DFT results

formula & symmetry & system & method & remark & surface energy per unit area [J/m^2] \\
\hline
Ru2CoNi2Al3 & R3m & (11-20) surface, 6.1 Å film & DFT-r2SCAN & - & 2.15 \\
(110)-oriented Ni$_{3}$Fe surface & P4/mmm, No. 123 & 5.2 Å film & EAM (force field) & - & 1.85 \\
(001)-oriented NaCdAs surface & Pnma, No. 62 & 8.0 Å film & DFT-r2SCAN & - & 0.50 \\
Cd3Zn2Se2Te3 & R3m & (11-20) surface, 6.5 Å film & DFT-r2SCAN & - & 0.33 \\
ScTi2PtN & I4/mcm & (100) surface, 5.7 Å film & DFT-r2SCAN & - & 2.03 \\
(11$\bar{2}$0)-oriented CaPdAgZn surface & R3m, No. 160 & 6.6 Å film & DFT-PBEsol & - & 1.02 \\
(100)-oriented NbPd$_{4}$ surface & I4/m, No. 87 & 15.6 Å film & r2SCAN+rVV10 & - & 2.46 \\
(101)-oriented Hf$_{5}$Fe$_{4}$Cu surface & P4/mmm, No. 123 & 12.1 Å film & MACE-MPA-0 (machine-learned potential) & - & 2.35 \\
Y2SSeH2 & P-3m1 & (11-20) surface, 9.4 Å film & SG4 & doubtful: it includes the strain energy of another functional's geometry & 1.18 \\
(110)-oriented TiTaMoRh surface & F$\bar{4}$3m, No. 216 & 8.8 Å film & PET-OMAD-S (machine-learned potential) & - & 2.51 \\
(010)-oriented NiAu$_{2}$CuSn$_{2}$ surface & Immm, No. 71 & 8.3 Å film & SevenNet-l3i5 (machine-learned potential) & - & 0.67 \\
AgCl & P42/mnm & (100) surface, 14.1 Å film & PBEsol+D3(BJ) & doubtful: it includes the strain energy of another functional's geometry & 0.07 \\